A sheet of LiYI4 (P2/m) (1 layer) was studied in rev-vdW-DF2, where its electron affinity χ equals 4.23 eV.
Within PBEsol, a neutral C self-interstitial (C(i)) in TiHfC2 (P4/nmm) (supercell of 32 atoms) is found to have a DOS near EF (about ±0.4 eV) of 0.195 states/eV per atom.
Cd on the In site (Cd(In)) in InCu2 (Fd-3m) (1-in-8 replacement) was studied in LDA (remark: doubtful), where its DOS near EF (about ±0.4 eV) equals 0.334 states/eV per atom.
When Ge2As2Te5 (P-3m1) is measured, a = 4.084, c = 17.01 Å (trigonal). Within r2SCAN+rVV10, Ge2As2Te5 (P-3m1) is found to have a cell parameter a of 4.112 Å and a c of 16.93 Å.
Within rev-vdW-DF2, a neutral Sr vacancy in SrNiGe3 (I4mm) (25-atom cell) is found to have a DOS near EF (about ±0.4 eV) of 0.377 states/eV per atom.
Within HSE06, Al2NiPtTi2 (P-6m2) is found to have a DOS near EF (about ±0.4 eV) of 0.558 states/eV per atom.
Within HSE06, W on the Nb site (W(Nb)) in Ir2Nb2Mg (P4/mbm) (1-in-12 replacement) is found to have a substitution energy E_sub of 1.13 eV.
Fe on the Ru site (Fe(Ru)) in CoRu2 (P-3m1) (1-in-18 replacement) was studied in PBEsol+DMFT, where its largest screened d-shell local moment in the paramagnetic phase equals 1.802 Bohr magnetons and its highest instantaneous on-site magnetic moment of the d electrons equals 2.416 Bohr magnetons.
A neutral Ga self-interstitial (Ga(i)) in GaZr2N (P6_3/mmc) (supercell of 32 atoms) was studied in mBEEF, where its DOS near EF (about ±0.4 eV) equals 0.361 states/eV per atom.
A neutral Co-on-Zn antisite (Co(Zn)) in ZnCoY2 (Fm-3m) (32-atom cell, μi = μi(pure element)) was studied in PBEsol (remark: doubtful: the cells may be in different spin or electronic states, so their differences needn't come from the stated change), where its defect formation energy equals 0.49 eV.
Ge on the Bi site (Ge(Bi)) in a sheet of BiZnCu (1-in-8 replacement) was studied in SevenNet-0 (machine-learned potential), where its substitution energy E_sub equals 0.31 eV.
Within r²SCAN, Al2AgCo2 (R3m) is found to have a cell parameter a of 2.737 Å and a c of 31.46 Å.
Within PBEsol, Pb8Se3S5 (P2/m) is found to have an E_f of -0.54 eV per atom.
A neutral Al-on-W antisite (Al(W)) in Al5W2 (P4/mbm) (42-atom supercell, W-rich conditions) was studied in mBEEF (remark: doubtful: it includes the strain energy of another functional's geometry), where its defect formation energy equals 0.06 eV.
Within PET-OMat-S (machine-learned potential), Bi3Sb5P6Se2 (Cm) is found to have a Hill-averaged shear modulus GH of 17.06 GPa, a Young's modulus (Voigt–Reuss–Hill average) of 44.32 GPa, a Γ-point frequency of the computational cell's topmost phonon branch of 273.0 cm-1, a ΔE_mix vs. Pm Bi4P3Se and Pm Sb4P3Se of -0.142 meV/atom, a νH of 0.299 and a polycrystalline longitudinal elastic wave velocity vl of 3.083 km/s.
Within SCAN+rVV10, P substituting for Se (site 1 of 3) in TaW3S2Se6 (P-6m2) (1 in 18) (remark: doubtful: it includes the strain energy of another functional's geometry) is found to have a substitution energy E_sub of 1.39 eV.